Computed values

According to LAK on r2SCAN geometries, an O atom (bonded to 2 In and 2 Zn; 3.27 Å from the defect) at an O vacancy holding two H (charge +2; as one H on metal and a hydroxyl; the missing O was bonded to 4 Zn; nearest metals Zn at 1.9 Å, Zn at 1.9 Å, Zn at 2.0 Å, Zn at 2.0 Å and Ga at 3.6 Å) in amorphous In-Ga-Zn oxide (In:Ga:Zn = 5:1:6) (remark: such values missed their lab check; a learned potential made the glass) has a ¹⁷O C_Q of 1.35 MHz.
At the HSE06 on r2SCAN geometries level, an O atom (bonded to 2 Ga; 3.99 Å from the defect) at an O vacancy with one H 3.9 Å away (charge -1; as H on metal; the missing O was bonded to 2 Ga and 2 Zn; the metals nearest to the vacant site are Ga at 1.4 Å, Ga at 1.7 Å, Ga at 2.1 Å, Ga at 3.0 Å and Ga at 3.6 Å) in amorphous Ga-Zn-O with Ga:Zn = 5:1 (remark: such values missed their lab check; a learned potential made the glass; metals trap two of the electrons) shows a ¹⁷O C_Q of 6.01 MHz.
At the r2SCAN meta-GGA level, an O atom (bonded to 2 Ga at 1.77 to 1.78 Å) in amorphous In-Ga-O with In:Ga = 1:2 (pristine structure from quench run 8) (remark: such values missed their lab check; a learned potential made the glass; the sign means little, as η is near 1) shows a ¹⁷O C_Q of -5.05 MHz and an asymmetry parameter η of the electric field gradient tensor of 0.94.
At the r2SCAN meta-GGA level, an O atom (bonded to 1 Ga and 3 Zn; 3.77 Å from the defect) at an O vacancy holding one H (charge -1; as H on metal; the missing O was bonded to 1 Ga and 3 Zn; nearest metals Ga at 1.7 Å, Zn at 1.9 Å, Zn at 2.1 Å, Zn at 2.3 Å and Ga at 3.5 Å) in amorphous Ga-Zn-O with Ga:Zn = 1:2 (remark: such values missed their lab check; a learned potential made the glass; metals trap two of the electrons, and in HSE06 such forms are almost never as stable as charge +1) shows a ¹⁷O C_Q of 2.50 MHz and an asymmetry parameter η of the electric field gradient tensor of 0.68.
According to HSE06 on r2SCAN geometries, an O atom (bonded to 1 In and 2 Ga; 2.40 Å from the defect) at interstitial H (charge -1; as H on metal; nearest metals In at 1.7 Å, Ga at 2.6 Å, In at 2.7 Å, Ga at 2.8 Å and Zn at 2.8 Å) in amorphous In-Ga-Zn oxide (In:Ga:Zn = 1:4:1) (remark: such values missed their lab check; a learned potential made the glass; usually not the lowest form at this charge) has a ¹⁷O C_Q of 5.92 MHz.
At the HSE06 on r2SCAN geometries level, an O atom (bonded to 2 In and 1 Ga at 1.82 to 2.06 Å) in amorphous In-Ga oxide (In:Ga = 2:1) (defect-free, quenched sample 7) (remark: such values missed their lab check; a learned potential made the glass) shows a ¹⁷O C_Q of 5.01 MHz.
According to HSE06 on r2SCAN geometries, an O atom (bonded to 3 Ga; 3.06 Å from the defect) at interstitial H (charge +1; as a hydroxyl; nearest metals Ga at 2.5 Å, Ga at 2.5 Å, Zn at 2.9 Å, In at 3.0 Å and In at 4.0 Å) in a-In–Ga–Zn–O with cation ratio In:Ga:Zn = 1:2:1 (remark: such values missed their lab check; a learned potential made the glass; includes a lasting rearrangement of the glass) has a ¹⁷O C_Q of 4.35 MHz.
According to HSE06 on r2SCAN geometries, an O atom (bonded to 1 In and 2 Ga; 2.78 Å from the defect) at interstitial H (charge +1; as a hydroxyl; nearest metals Ga at 2.4 Å, Ga at 2.5 Å, Ga at 2.6 Å, In at 2.8 Å and Zn at 2.8 Å) in a-In–Ga–Zn–O with cation ratio In:Ga:Zn = 2:3:1 (remark: such values missed their lab check; a learned potential made the glass) has a ¹⁷O C_Q of 4.92 MHz.
At the r2SCAN meta-GGA level, an O atom (bonded to 1 In and 3 Zn; 2.81 Å from the defect) at interstitial H (charge -1; as H on metal; nearest metals Zn at 1.6 Å, Zn at 1.8 Å, Zn at 2.2 Å, Zn at 3.3 Å and Zn at 3.3 Å) in amorphous In-Zn-O with In:Zn = 1:5 (remark: such values missed their lab check; a learned potential made the glass; usually not the lowest form at this charge; includes a lasting rearrangement of the glass) shows a ¹⁷O C_Q of -1.70 MHz and an asymmetry parameter η of the electric field gradient tensor of 0.62.
At the LAK on r2SCAN geometries level, an O atom (bonded to 4 Zn; 2.81 Å from the defect) at an O vacancy with one H 3.2 Å away (charge -1; as H on metal; the missing O was bonded to 4 Zn; the metals nearest to the vacant site are Zn at 1.5 Å, Zn at 1.6 Å, Zn at 2.0 Å, Zn at 2.7 Å and Zn at 3.2 Å) in amorphous In-Zn-O with In:Zn = 1:3 (remark: such values missed their lab check; a learned potential made the glass; it may ionize in a larger cell; metals trap two of the electrons, and in HSE06 such forms are almost never as stable as charge +1) shows a ¹⁷O C_Q of -0.84 MHz.
According to HSE06 on r2SCAN geometries, an O atom (bonded to 4 In at 2.08 to 2.23 Å) in amorphous In-Zn oxide (In:Zn = 2:1) (defect-free, quenched sample 4) (remark: such values missed their lab check; a learned potential made the glass) has a ¹⁷O C_Q of 1.66 MHz.
At the HSE06 on r2SCAN geometries level, an O atom (bonded to 4 Zn; 3.02 Å from the defect) at an O vacancy holding one H (charge +1; as H on metal; the missing O was bonded to 1 In, 1 Ga and 2 Zn; nearest metals Zn at 1.8 Å, Zn at 1.9 Å, In at 2.2 Å, Ga at 2.3 Å and Zn at 3.4 Å) in amorphous In-Ga-Zn oxide (In:Ga:Zn = 2:1:3) (remark: such values missed their lab check; a learned potential made the glass) shows a ¹⁷O C_Q of -2.43 MHz.
According to r2SCAN meta-GGA, an O atom (bonded to 1 In and 2 Ga at 1.79 to 2.17 Å) in a-In–Ga–Zn–O with cation ratio In:Ga:Zn = 1:3:2 (pristine structure from quench run 8) (remark: such values missed their lab check; a learned potential made the glass; the sign means little, as η is near 1) has a ¹⁷O C_Q of -5.45 MHz and an asymmetry parameter η of the electric field gradient tensor of 0.94.
At the HSE06 on r2SCAN geometries level, an O atom (of a hydroxyl; neighbours Ga at 2.02 Å (which has 5 O), In at 2.16 Å (5 O), In at 2.27 Å (6 O); H at 0.996 Å; 1.0 Å from the defect) at an O vacancy holding two H (charge +2; as one H on metal and a hydroxyl; the missing O was bonded to 2 In, 1 Ga and 1 Zn; nearest metals Zn at 1.8 Å, Ga at 1.9 Å, In at 2.8 Å, In at 2.8 Å and In at 3.2 Å) in amorphous In-Ga-Zn oxide (In:Ga:Zn = 3:2:1) (remark: such values missed their lab check; a learned potential made the glass) shows a ¹⁷O C_Q of -4.56 MHz and an asymmetry parameter η of the electric field gradient tensor of 0.61.
According to r2SCAN meta-GGA, an O atom (bonded to 3 In and 1 Zn; 3.29 Å from the defect) at two interstitial H from a split H2 (charge 0; as one H on metal and a hydroxyl; the metals nearest to either H are Zn at 1.6 Å, In at 2.7 Å, In at 2.8 Å, Zn at 2.8 Å and In at 3.1 Å) in a-In–Ga–Zn–O with cation ratio In:Ga:Zn = 2:1:2 (remark: such values missed their lab check; a learned potential made the glass) has a ¹⁷O C_Q of 2.61 MHz and an asymmetry parameter η of the electric field gradient tensor of 0.75.
According to LAK on r2SCAN geometries, an O atom (bonded to 3 Ga; 2.54 Å from the defect) at interstitial H (charge -1; as H on metal; nearest metals Ga at 1.6 Å, In at 2.1 Å, Ga at 3.0 Å, Ga at 3.0 Å and Ga at 3.3 Å) in amorphous In-Ga-O with In:Ga = 1:5 (remark: such values missed their lab check; a learned potential made the glass; usually not the lowest form at this charge) has a ¹⁷O C_Q of 5.56 MHz.
At the r2SCAN meta-GGA level, an O atom (bonded to 2 Ga and 2 Zn; to 2 Ga and 1 Zn without the defect; 3.68 Å from the defect) at an O vacancy holding one H (charge -1; as H on metal; the missing O was bonded to 1 Ga and 3 Zn; nearest metals Ga at 1.6 Å, Zn at 1.8 Å, Zn at 2.1 Å, Zn at 2.7 Å and Ga at 3.2 Å) in amorphous Ga-Zn-O with Ga:Zn = 1:5 (remark: such values missed their lab check; a learned potential made the glass; metals trap two of the electrons, and in HSE06 such forms are almost never as stable as charge +1) shows a ¹⁷O C_Q of -3.86 MHz and an asymmetry parameter η of the electric field gradient tensor of 0.64.
At the HSE06 on r2SCAN geometries level, an O atom (bonded to 1 Ga and 2 Zn; 3.36 Å from the defect) at an O vacancy holding one H (charge +1; as H on metal; the missing O was bonded to 2 Ga and 1 Zn; nearest metals Ga at 1.8 Å, Zn at 2.1 Å, Ga at 2.8 Å, Zn at 2.9 Å and Ga at 3.2 Å) in amorphous Ga-Zn oxide (Ga:Zn = 1:1) (remark: such values missed their lab check; a learned potential made the glass) shows a ¹⁷O C_Q of 5.55 MHz.
According to HSE06 on r2SCAN geometries, an O atom (bonded to 2 Ga; 3.00 Å from the defect) at interstitial H (charge +1; as a hydroxyl; nearest metals Ga at 2.4 Å, Ga at 2.5 Å, Ga at 2.7 Å, Ga at 3.0 Å and Ga at 3.5 Å) in amorphous Ga2O3 (remark: such values missed their lab check; a learned potential made the glass; includes a lasting rearrangement of the glass) has a ¹⁷O C_Q of -6.13 MHz.
According to r2SCAN meta-GGA, an O atom (bonded to 3 In and 1 Zn at 2.10 to 2.12 Å) in amorphous In-Zn-O with In:Zn = 5:1 (pristine structure from quench run 5) (remark: such values missed their lab check; a learned potential made the glass) has a ¹⁷O C_Q of -1.93 MHz and an asymmetry parameter η of the electric field gradient tensor of 0.44.
At the HSE06 on r2SCAN geometries level, an O atom (bonded to 2 In and 3 Zn; 3.18 Å from the defect) at an O vacancy with one H 2.2 Å away (charge -1; as H on metal; the missing O was bonded to 2 In and 1 Zn; the metals nearest to the vacant site are In at 1.6 Å, In at 1.8 Å, Zn at 2.3 Å, In at 3.2 Å and In at 3.3 Å) in amorphous In-Zn-O with In:Zn = 1:1 (remark: such values missed their lab check; a learned potential made the glass; the structure isn't a minimum in HSE06; it may ionize in a larger cell; metals trap two of the electrons, and in HSE06 such forms are almost never as stable as charge +1) shows a ¹⁷O C_Q of -1.98 MHz.
According to LAK on r2SCAN geometries, an O atom (neighbours Zn at 1.90 Å (which has 4 O), In at 2.07 Å (5 O), In at 2.11 Å (5 O); 2.89 Å from the defect) at an O vacancy (charge +2; the missing O was bonded to 3 In and 1 Zn; nearest metals Zn at 2.1 Å, In at 2.5 Å, In at 2.6 Å, In at 2.8 Å and Zn at 3.1 Å) in a-In–Ga–Zn–O with cation ratio In:Ga:Zn = 5:1:3 (remark: such values missed their lab check; a learned potential made the glass; includes a lasting rearrangement of the glass) has a ¹⁷O C_Q of 4.12 MHz and an asymmetry parameter η of the electric field gradient tensor of 0.39.
According to HSE06 on r2SCAN geometries, an O atom (bonded to 2 In and 1 Zn; 3.59 Å from the defect) at an O vacancy with one H 2.3 Å away (charge -1; as H on metal; the missing O was bonded to 3 In; the metals nearest to the vacant site are In at 1.5 Å, In at 1.9 Å, In at 2.3 Å, In at 3.1 Å and In at 3.5 Å) in a-In–Ga–Zn–O with cation ratio In:Ga:Zn = 10:1:1 (remark: such values missed their lab check; a learned potential made the glass; it may ionize in a larger cell; metals trap two of the electrons, and in HSE06 such forms are almost never as stable as charge +1) has a ¹⁷O C_Q of 4.34 MHz.
At the LAK on r2SCAN geometries level, an O atom (bonded to 1 In and 3 Zn; 2.59 Å from the defect) at an O vacancy with one H 4.2 Å away (charge -1; as H on metal; the missing O was bonded to 2 In and 2 Zn; the metals nearest to the vacant site are In at 1.6 Å, Zn at 2.0 Å, Zn at 2.5 Å, In at 3.1 Å and Zn at 3.3 Å) in amorphous In-Zn-O with In:Zn = 1:2 (remark: such values missed their lab check; a learned potential made the glass; it may ionize in a larger cell; metals trap two of the electrons, and in HSE06 such forms are almost never as stable as charge +1; the sign means little, as η is near 1) shows a ¹⁷O C_Q of -2.25 MHz.
At the HSE06 on r2SCAN geometries level, an O atom (bonded to 2 In and 2 Zn at 1.91 to 2.20 Å) in amorphous In-Ga-Zn oxide (In:Ga:Zn = 3:1:1) (defect-free, quenched sample 8) (remark: such values missed their lab check; a learned potential made the glass) shows a ¹⁷O C_Q of 2.91 MHz.
At the r2SCAN meta-GGA level, an O atom (bonded to 3 In and 1 Ga; 2.48 Å from the defect) at interstitial H (charge -1; as H on metal; nearest metals Ga at 1.5 Å, In at 2.0 Å, In at 2.8 Å, Ga at 3.1 Å and In at 3.5 Å) in amorphous In-Ga-O with In:Ga = 1:1 (remark: such values missed their lab check; a learned potential made the glass; usually not the lowest form at this charge) shows a ¹⁷O C_Q of -2.52 MHz and an asymmetry parameter η of the electric field gradient tensor of 0.85.
According to LAK on r2SCAN geometries, an O atom (bonded to 3 In and 1 Ga; 2.55 Å from the defect) at interstitial H (charge -1; as H on metal; nearest metals In at 1.8 Å, In at 2.1 Å, In at 2.3 Å, In at 2.8 Å and In at 3.5 Å) in amorphous In-Ga-O with In:Ga = 3:1 (remark: such values missed their lab check; a learned potential made the glass; usually not the lowest form at this charge) has a ¹⁷O C_Q of 2.30 MHz.
According to r2SCAN meta-GGA, an O atom (bonded to 2 In and 1 Ga; 3.09 Å from the defect) at an O vacancy holding one H (charge -1; as H on metal; the missing O was bonded to 2 In and 1 Ga; nearest metals In at 1.8 Å, In at 1.8 Å, Ga at 2.1 Å, In at 3.1 Å and Ga at 3.2 Å) in a-In–Ga–Zn–O with cation ratio In:Ga:Zn = 4:2:3 (remark: such values missed their lab check; a learned potential made the glass; it may ionize in a larger cell; metals trap two of the electrons, and in HSE06 such forms are almost never as stable as charge +1) has a ¹⁷O C_Q of 5.18 MHz and an asymmetry parameter η of the electric field gradient tensor of 0.20.
At the LAK on r2SCAN geometries level, an O atom (bonded to 2 In and 1 Zn; 2.99 Å from the defect) at an O vacancy with one H 4.0 Å away (charge -1; as H on metal; the missing O was bonded to 4 In; the metals nearest to the vacant site are In at 1.7 Å, In at 1.9 Å, In at 2.0 Å, Zn at 3.7 Å and Ga at 3.8 Å) in a-In–Ga–Zn–O with cation ratio In:Ga:Zn = 4:1:1 (remark: such values missed their lab check; a learned potential made the glass; metals trap two of the electrons, and in HSE06 such forms are almost never as stable as charge +1) shows a ¹⁷O C_Q of 5.17 MHz.
At the r2SCAN meta-GGA level, an O atom (bonded to 3 In and 1 Ga; to 3 In and 1 Zn without the defect; 3.61 Å from the defect) at an O vacancy holding one H (charge -1; as H on metal; the missing O was bonded to 1 In, 1 Ga and 2 Zn; nearest metals In at 1.7 Å, Zn at 2.1 Å, Zn at 2.2 Å, Ga at 2.6 Å and Ga at 3.5 Å) in a-In–Ga–Zn–O with cation ratio In:Ga:Zn = 1:1:2 (remark: such values missed their lab check; a learned potential made the glass; metals trap two of the electrons, and in HSE06 such forms are almost never as stable as charge +1) shows a ¹⁷O C_Q of 2.73 MHz and an asymmetry parameter η of the electric field gradient tensor of 0.37.
At the r2SCAN meta-GGA level, an O atom (bonded to 2 Ga and 1 Zn; 2.56 Å from the defect) at interstitial H (charge +1; as a hydroxyl; nearest metals Ga at 2.5 Å, Ga at 2.6 Å, Ga at 2.7 Å, Zn at 2.9 Å and Ga at 2.9 Å) in amorphous Ga-Zn oxide (Ga:Zn = 2:1) (remark: such values missed their lab check; a learned potential made the glass; includes a lasting rearrangement of the glass) shows a ¹⁷O C_Q of 5.14 MHz and an asymmetry parameter η of the electric field gradient tensor of 0.81.
According to LAK on r2SCAN geometries, an O atom (bonded to 1 In, 1 Ga and 2 Zn; 2.89 Å from the defect) at interstitial H (charge -1; as a hydroxyl; nearest metals Zn at 2.3 Å, Zn at 2.3 Å, Zn at 2.6 Å, Zn at 2.7 Å and In at 2.8 Å) in a-In–Ga–Zn–O with cation ratio In:Ga:Zn = 1:3:6 (remark: such values missed their lab check; a learned potential made the glass; metals trap two of the electrons, and in HSE06 such forms are almost never as stable as charge +1) has a ¹⁷O C_Q of 3.89 MHz.